Computed values

formula	case	functional	DOS within ~0.2 eV of EF [states/eV per atom]
La2ScGe2	(100)-oriented film, thickness t ≈ 8 Å (ordered-cell indices), Y substitution at the outermost La sites	DFT (PBEsol)	1.259